When Zn3Al2O6 (R3m) is calculated with DFT-PBEsol, the m$_e$* is 0.28 m_0.